Mo2NbTi6 in P-3m1; r2SCAN; Mo NQCC (absolute value): 9.95 MHz; highest-frequency Mo NQR line: 2.99 MHz
Sr7CaMnFe7O24 in R3m; r2SCAN+U; Mn NQCC (absolute value): 0.818 MHz; highest-frequency Mn NQR line: 0.246 MHz
Zn4Au3CuSr2 in P-4m2; r2SCAN; Cu NQCC (absolute value): 18.8 MHz; highest-frequency Cu NQR line: 9.39 MHz
NiGeP3 in Cc; r2SCAN; Ge NQCC (absolute value): 32.1 MHz; highest-frequency Ge NQR line: 5.33 MHz